Calculated properties

[HSE] monoclinic GeHfO8Zn4 (C2/m): E_form = -2.01 eV/atom
[r²SCAN] cubic CuFe4Hf (F-43m): E_form = 0.00 eV/atom
[SevenNet-0 (machine-learned potential)] tetragonal CrRuV6 (P4/mmm): E_form = -0.19 eV/atom
[r2SCAN+D3(BJ)-ATM] tetragonal Au6GaPd (I4/mmm): E_form = -0.12 eV/atom
[r²SCAN] Hf3Nb2C4 (C2/m): E_form = -0.98 eV/atom
[GGA-PBEsol] monoclinic Ag3PdZn (Cm): E_form = -0.10 eV/atom
[HSE] cubic BaLaPt4 (F-43m) (remark: doubtful: it includes the strain energy of another functional's geometry): E_form = -1.03 eV/atom
[r²SCAN] orthorhombic Cu2HgSnTe4 (Ama2): E_form = -0.18 eV/atom
[AM05] rhombohedral BaLi4Sb2 (R-3m) (remark: doubtful: it includes the strain energy of another functional's geometry): E_form = -0.76 eV/atom
[HSE] monoclinic NaO6Zr3 (Cm) (remark: doubtful: it includes the strain energy of another functional's geometry): E_form = -3.15 eV/atom
[r2SCAN+D3(BJ)] TaWS3Se (P3m1): E_form = -1.04 eV/atom
[r2SCAN+SOC] Ta2NbGe2 (P4/mbm): E_form = -0.36 eV/atom
[SevenNet-l3i5+D3(BJ) (machine-learned potential)] tetragonal Br2O6Sb4Sr (I4/mmm): E_form = -1.53 eV/atom
[MACE-MPA-0 (machine-learned potential)] K2NiF4-type calcium orthogermanate (I4/mmm): E_form = -2.60 eV/atom
[HSE] Sc2RuCu (Fm-3m) (remark: doubtful: it includes the strain energy of another functional's geometry): E_form = -0.54 eV/atom
[PET-OMat-S (machine-learned potential)] CoRuHf3Si4 (Cm): E_form = -0.75 eV/atom
[PET-MAD-S 1.6 (machine-learned potential)] orthorhombic Ba2Rh2Zn (Immm): E_form = -0.37 eV/atom
[rev-vdW-DF2] monoclinic BrRhTe (C2/m): E_form = -0.53 eV/atom
[mBEEF] tetragonal Ga3HfPt4Sr2 (P-4m2) (remark: doubtful: it includes the strain energy of another functional's geometry): E_form = -0.97 eV/atom
[r²SCAN] monoclinic Mo5V2 (C2/m): E_form = -0.12 eV/atom
[PET-OMat-S (machine-learned potential)] tetragonal Pt5V3 (P4/mmm): E_form = -0.54 eV/atom
[HSE] monoclinic ordered Ca2Sn0.5Ge0.5S3 (C2/m): E_form = -1.61 eV/atom
[HSE] tetragonal AgCdLiS4Si (I-4): E_form = -0.82 eV/atom
[r²SCAN] monoclinic Au2CaGeS2Se2 (C2) (remark: doubtful: it includes the strain energy of another functional's geometry): E_form = -0.73 eV/atom
[r²SCAN] hexagonal AuMn3V2 (P6_3/mmc): E_form = 0.28 eV/atom
[AM05] triclinic ordered Cd0.5Hg0.5VO3 (P1), P1 order with 50% unlike pairs (remark: doubtful: it includes the strain energy of another functional's geometry): E_form = -1.82 eV/atom
[DFT-LDA] Pb2SnHf3O9 (P4/mmm) (remark: doubtful: it includes the strain energy of another functional's geometry): E_form = -2.91 eV/atom
[RPA@r2SCAN] trigonal ordered In0.5Ga0.5N (P-3m1) (remark: doubtful: it includes the strain energy of another functional's geometry): E_form = -0.05 eV/atom
[r²SCAN] IrCu11 (C2/m): E_form = 0.03 eV/atom
[GGA-PBEsol] TaNbPd3 (P4mm): E_form = -0.38 eV/atom
[SCAN] cubic Cl6Fr2InK (Fm-3m): E_form = -1.96 eV/atom
[AM05] tetragonal C2CuRb (P4_2/mmc): E_form = 0.41 eV/atom